PBEsol run on triclinic Hf4AgZnAlGa5 [P-1, no. 2] finished: near-Fermi-level density of states (DOS, window half-width ≈ 0.4 eV) = 0.505 states/eV per atom, E_mix (ref. Hf4AgZnAl6 and Hf4AgZnGa6, both C2/m) = -1.571 meV atom⁻¹
PW91 run on (11-20) rhombohedral CdZnSSe surface [R3m, no. 160], 8.1 Å film finished: E_vac − E_VBM = 5.90 eV
r2SCAN run on tetragonal HgCdSTe [P-4m2, no. 115], point defect Cl_S, 1 in 8 finished: lattice parameter along the a axis = 4.476 angstrom, unit cell dimension c = 12.38 angstrom, average bond length at the dopant site (4 nearest neighbors) = 2.976 angstrom, volumetric strain based on volume per atom = 2.311 %
LDA run on (100) tetragonal PbRuO4 surface [P-421m, no. 113], 7.1 Å film (remark: doubtful: it includes the strain energy of another functional's geometry) finished: E_surf = 0.74 J/m^2
SCAN run on trigonal Hg4Zn4S7Se [P3m1, no. 156] finished: calculated largest spacing between adjacent energy levels near the Fermi level = 0.333 eV, calculated energy gap between occupied and unoccupied states = 0.333 eV
PBE+D3(BJ) run on monoclinic ZrTiTe4 [P2/m, no. 10], point defect Hf_Ti, 1 in 4 finished: lattice parameter along the a axis = 6.477 angstrom, unit-cell edge length b = 3.819 angstrom, unit cell dimension c = 6.603 angstrom, average bond length at the dopant site (6 nearest neighbors) = 2.856 angstrom, volumetric strain based on volume per atom = 1.663 %
PBEsol run on isoferroplatinum (Pt3Fe), neutral point defect V_Pt, 32-atom cell finished: near-Fermi-level density of states (DOS, window half-width ≈ 0.4 eV) = 0.983 states/eV per atom, spin polarization ratio near the Fermi energy = -31.17 %, net μ_spin per cell = 33.75 μ_B, maximum site-projected spin moment = 3.290 μ_B
PBE run on rhombohedral Mg4GaBi [R-3m, no. 166] finished: near-Fermi-level density of states (DOS, window half-width ≈ 0.4 eV) = 0.176 states/eV per atom
PBE run on (010) orthorhombic SiGe surface [Imm2, no. 44], 5.9 Å film, hydrogen-capped finished: CBM depth below vacuum = 3.25 eV
PBE+rVV10L run on tetragonal LaRu2P2 [I4/mmm, no. 139] finished: near-Fermi-level density of states (DOS, window half-width ≈ 0.2 eV) = 0.495 states/eV per atom
WC run on Li2TaNbO6 [R3], neutral Ta vacancy, 40-atom cell finished: calculated largest spacing between adjacent energy levels near the Fermi level = 2.082 eV, calculated energy gap between occupied and unoccupied states = 0.000 eV
PBEsol run on CuPt-ordered In2AsSb [R3m], (11-20) surface, 6.7 Å film finished: CBM depth below vacuum = 4.54 eV
PET-MAD-S 1.6 (machine-learned potential) run on MgSc4CdAl2 [R-3m], neutral Sc-on-Al antisite, 32-atom cell, from the pure elements finished: ΔE_f = 1.43 eV
PBEsol run on Ru3Sb [Pm-3m] finished: calculated band-gap energy = 0.00 eV
r2SCAN run on tetragonal Zn2SSe [P-4m2, no. 115], neutral point defect Zn_i, 32-atom cell, from the pure elements finished: ΔE_f = 3.62 eV
PBEsol run on monoclinic HfTi7Si8 [Pm, no. 6], neutral point defect V_Si (site 7 of 8), 32-atom cell finished: near-Fermi-level density of states (DOS, window half-width ≈ 0.4 eV) = 0.523 states/eV per atom
rVV10 run on SnGeS2 [Pmc21], sheet, 1 layer finished: avg. NN distance r_NN = 2.512 angstrom, distance between the outermost atomic planes = 2.763 angstrom, lattice parameter along the a axis = 3.923 angstrom, unit-cell edge length b = 4.360 angstrom
PET-MAD-S 1.6 (machine-learned potential) run on (110) tetragonal Ta2W2Mo surface [I4mm, no. 107], 9.1 Å film finished: E_surf = 3.05 J/m^2
HSE06 run on (110) orthorhombic CdHgTe2 surface [Pmc21, no. 26], 11.9 Å film finished: calculated band-gap energy = 1.42 eV
PBE run on CdI2-type hafnium(IV) selenide, 2D slab, 2 layers finished: E_vac − E_VBM = 5.48 eV
CHGNet 0.3.0+D3(BJ) (machine-learned potential) run on orthorhombic WMoSe4 [Pmmn, no. 59], 2D slab, 2 layers finished: cleaving energy = 0.54 J/m^2
PBEsol run on cubic Ag3Pd [Pm-3m, no. 221], neutral point defect V_Pd, 32-atom cell finished: near-Fermi-level density of states (DOS, window half-width ≈ 0.4 eV) = 0.282 states/eV per atom
PBE+D3(BJ) run on monoclinic Ga5PAs2Sb2 [Cm, no. 8] finished: calculated energy gap between occupied and unoccupied states = 0.000 eV
MACE-MPA-0+D3(BJ) (machine-learned potential) run on trigonal TiSiC2 [P3m1, no. 156] finished: formation energy = -0.16 eV/atom
r2SCAN+rVV10 run on monoclinic CrF2 (chromous fluoride) [P21/c, no. 14], point defect Sb_Cr, under -1.2% of biaxial strain in the (100) plane, 1 in 12 finished: calculated largest spacing between adjacent energy levels near the Fermi level = 0.825 eV, calculated energy gap between occupied and unoccupied states = 0.825 eV
PBE run on stishovite (silicon(IV) oxide), (001) facet, 5.4 Å film (remark: doubtful: it includes the strain energy of another functional's geometry) finished: E_surf = 0.60 J/m^2; vs experiment: SiO2 (phase not stated): mean surface energy = 0.2577 J/m² (powder, filler surface in air, sum of dispersion and polar components, gravimetric wetting measurement)
PBEsol run on cubic perovskite potassium magnesium hydride, neutral point defect V_Mg, 40-atom cell (remark: doubtful: the moment doesn't fit the electron count, so bands are partly filled on this k-mesh) finished: calculated largest spacing between adjacent energy levels near the Fermi level = 2.693 eV, calculated energy gap between occupied and unoccupied states = 0.000 eV
PBEsol run on Hf3TiC4 [Pm-3m], N substituting for C (next to 4 Hf and 2 Ti), 1 in 16 finished: substitutional energy = -2.35 eV
PBEsol run on monoclinic ZrTiO4 (zirconium titanate) [Pc, no. 7], (010) facet, 14.9 Å film finished: CBM depth below vacuum = 4.18 eV
LDA run on Si2CGe [Pmm2] finished: near-Fermi-level density of states (DOS, window half-width ≈ 0.4 eV) = 0.119 states/eV per atom
PBEsol run on PbCdTe2 [R-3m] finished: formation energy = -0.30 eV/atom
PBEsol run on rhombohedral CoPd [R-3m, no. 166], neutral point defect V_Pd, 32-atom cell finished: near-Fermi-level density of states (DOS, window half-width ≈ 0.4 eV) = 1.229 states/eV per atom, spin polarization ratio near the Fermi energy = -69.56 %, net μ_spin per cell = 33.53 μ_B, maximum site-projected spin moment = 1.893 μ_B